Simulation summary

[r2SCAN+SOC] BiAgS₂ (R3̄m), hole carriers (remark: The undoped crystal's own electrons and holes change the coefficient by 10 μV/K or more up to 10¹⁹ per cm³ at 600 K and up to 10²⁰ at 900 K, and the second set's often at heavier doping and lower temperature too. Those values hang on the gap, and on giving electrons and holes the same relaxation time. r2SCAN usually makes a gap too narrow. HSE06 gives these bands a gap of 0.67 eV): S at carrier concentration 1e+18 cm⁻³ and T = 300 K = 582 μV K⁻¹, S at carrier concentration 1e+19 cm⁻³ and T = 300 K = 386 μV K⁻¹, S at carrier concentration 1e+20 cm⁻³ and T = 300 K = 205 μV K⁻¹, S at carrier concentration 1e+21 cm⁻³ and T = 300 K = 75 μV K⁻¹
[r2SCAN+rVV10] Nb₂Cs₅S₄Cl₉ (Immm), 300 K: phonon frequency below which 50% of the heat is carried for a grain size of 100 nm = 26 cm⁻¹, phonon frequency below which 90% of the heat is carried for a grain size of 100 nm = 67 cm⁻¹
[r2SCAN+U and HSE06] Sm₂CoS₂O₁₄Te₂ (P1̄): highest polar LO phonon frequency = 1228 cm⁻¹
[HSE06+SOC] GaInZnTe₄ (I4̄), conduction electrons: S at carrier concentration 1e+18 cm⁻³ and T = 300 K = -440 μV K⁻¹, S at carrier concentration 1e+19 cm⁻³ and T = 300 K = -249 μV K⁻¹, S at carrier concentration 1e+20 cm⁻³ and T = 300 K = -96 μV K⁻¹, S at carrier concentration 1e+21 cm⁻³ and T = 300 K = -37 μV K⁻¹